formula, system, functional, remark, result
Ta3N5 glass, "reaction Ta-N + HF → Ta-F + H-N of one molecule with one Ta-N bond, one typical site with d(Ta–N) = 2.07 Å, CN(attacked Ta) = 5 N, CN(leaving N) = 3 Ta, ∠Ta–N–Ta = 103° and 121° to this bond, no molecule present yet", r²SCAN+rVV10, a learned potential made the glass, Bader charge on the attacked Ta atom 2.52 e; net Bader charge on the departing N -1.53 e
Ta2O5 glass, "reaction Ta-O + HF → Ta-F + H-O of one molecule with one Ta-O bond, in the product structure for one 2.06 Å bond of the attacked TaO5 unit, selected for low transition-state energy, the leaving O bridging 2 Ta at an angle of 139°", r²SCAN+rVV10, a learned potential made the glass; other bonds change too; the attacked bond doesn't fully break, Bader charge on the attacked Ta atom 2.91 e; net Bader charge on the departing O -1.26 e; partial charge (Bader) on the molecule's F -0.75 e; net Bader charge on the transferring H 0.68 e